First-principles data

Q: What does DFT-LDA give for Cd1 Pt2 Sc1 [I-4m2, tetragonal]?
A: The average DOS within approximately ±0.2 eV of the Fermi level is 0.351 states/eV per atom and the mean Fermi velocity ⟨v_F⟩ is 5.562 10⁵ m/s.

Task: estimate the PBEsol+SOC result for Be1 Mn3 Te4 [P3m1, trigonal] (remark: not the ground state).
Answer: total magnetic moment per atom 1.86 μ_B/atom

Task: estimate the DFT-LDA result for Cd1 Mg2 O3 [P-3m1, trigonal] (+1.6% biaxial strain in the (10-10) plane, other dimensions held).
Answer: strain energy 6.271 meV/atom and ⟨σ_∥⟩ (tension positive) 5.851 GPa

Task: estimate the r2SCAN meta-GGA result for Al5As2Sb3 [I-4m2] (+2% biaxial strain in the (001) plane).
Answer: lowest ω_opt(Γ) (< 0 if imaginary) 58.83 cm-1, lattice thermal conductivity at 300 K, averaged over x, y and z 37.70 W/(m·K), lattice contribution to the thermal conductivity normal to the c axis at 300 K 44.50 W/(m·K) and Tr(κ_L)/3 at 300 K with zero isotopic mass variance 38.92 W/(m·K)